First-principles data

RPBE on r2SCAN geometries gives Mg migration by the vacancy mechanism in Ta2AlC in P63/mmc (on Al's site, paired with a vacancy of Al) (remark: not checked against measurements; activation energies built on it missed their lab check) a barrier to migration parallel to the (001) plane of 0.80 eV and an energy of the highest solute–vacancy exchange transition state above the lowest-energy solute–vacancy pair of 0.80 eV. DFT-PBEsol predicts that diffusion of the pair of substitutional B and a vacancy on Si sites along the (101) twin boundary in MnP-type NiSi (remark: not checked against measurements) has a migration energy barrier in the [010] direction of 1.24 eV, a migration energy barrier in the [$\bar{1}$01] direction of 1.61 eV, a migration barrier along the easiest direction, referenced to bulk of 0.32 eV and a migration barrier in the easiest direction minus the bulk's, plus the segregation energy of 0.26 eV. PBEsol on r2SCAN geometries gives Si migration by the vacancy mechanism in Hf in P63/mmc (on Hf's site, paired with a vacancy of Hf) (remark: not checked against measurements) a barrier to migration parallel to the (001) plane of 1.09 eV, an upper-bound activation energy for migration in three dimensions of 1.23 eV, an energy of the highest solute–vacancy exchange transition state above the lowest-energy solute–vacancy pair of 1.09 eV and a vacancy–solute binding energy, positive for attraction of 0.08 eV. DFT (r2SCAN) gives diffusion of the interstitial H in bulk CoSi2 (remark: this method missed its lab check) an activation barrier for migration of 0.20 eV. DFT (r2SCAN) gives vacancy-assisted palladium migration in VN in P$\bar{6}$m2, no. 187 (substituting for N, as a complex with a vacant N site) (remark: not checked against measurements; an upper bound; activation energies built on it missed their lab check) a barrier to migration parallel to the (001) plane of 3.57 eV, an upper-bound activation energy for migration in three dimensions of 3.88 eV and an energy of the highest solute–vacancy exchange transition state above the lowest-energy solute–vacancy pair of 1.07 eV. DFT-PBEsol gives diffusion of the pair of substitutional W and a vacancy on Al sites along the Σ5 (310)[001] symmetric tilt grain boundary in L12 Al3Sc (remark: not checked against measurements) a migration energy barrier in the [001] direction of 2.86 eV, a migration energy barrier in the [1$\bar{3}$0] direction of 4.14 eV, a migration barrier along the easiest direction, referenced to bulk of 0.63 eV and a migration barrier in the easiest direction minus the bulk's, plus the segregation energy of -1.83 eV.